Calculated properties

ferroelectric LiNbO3 (R3c, No. 161), Hg atom occupying a Li lattice site (HgLi), 1 in 8 by DFT-PBEsol → substitution energy E_sub 5.57 eV
purple plague (Al2Au) (Fm-3m, No. 225), Zn atom occupying an Au lattice site (ZnAu), 1 in 16 by DFT-PBEsol (remark: doubtful) → substitution energy E_sub 1.29 eV
CdO6Sn5 (Pmm2, No. 25), Sb atom occupying a Sn lattice site (SbSn) (site 2 of 3), 1 in 10 by DFT-PBE (remark: doubtful) → substitution energy E_sub 0.50 eV
MoN (P63/mmc, No. 194), W atom occupying a Mo lattice site (WMo) (site 2 of 2), 1 in 16 by DFT-PBE (remark: doubtful: it includes the strain energy of another functional's geometry) → substitution energy E_sub 0.50 eV
Pb6SSe3Te2 (P3m1, No. 156), Sb atom occupying a Pb lattice site (SbPb) (site 6 of 6), 1 in 18 by AM05 (remark: doubtful: it includes the strain energy of another functional's geometry) → substitution energy E_sub 1.33 eV
Al3Hf4 (Cmmm, No. 65), Cd atom occupying an Al lattice site (CdAl), 1 in 12 by DFT-PBEsol → substitution energy E_sub 0.80 eV
GaAl3PAs3 (R3m), Si substituting for Ga, 1 in 4 by DFT-PBEsol (remark: doubtful: it includes the strain energy of another functional's geometry) → substitution energy E_sub 1.27 eV
ordered MgS0.5Se0.5 (P-4m2, No. 115), As atom occupying a Se lattice site (AsSe), 1 in 8 by PBEsol+D3(BJ) (remark: doubtful: it includes the strain energy of another functional's geometry) → substitution energy E_sub 3.14 eV
Ga2InP3 (P3m1, No. 156), Ge atom occupying a Ga lattice site (GeGa) (site 1 of 2), 1 in 8 by SevenNet-0 (machine-learned potential) → substitution energy E_sub 0.76 eV
C3Ge2Si (Cm, No. 8), In atom occupying a Ge lattice site (InGe) (3-fold site), 1 in 12 by SCAN (remark: doubtful: it includes the strain energy of another functional's geometry) → substitution energy E_sub 1.36 eV
Al5GaN6 (P31m, No. 157), As atom occupying a N lattice site (AsN) (site 1 of 3), 1 in 18 by PET-OMat-S+D3(BJ) (machine-learned potential) → substitution energy E_sub 5.04 eV
ordered MoS0.5SeTe0.5 (P3m1, No. 156), As atom occupying a Se lattice site (AsSe) (site 1 of 2), 1 in 8 by r²SCAN+D3(BJ) → substitution energy E_sub 1.44 eV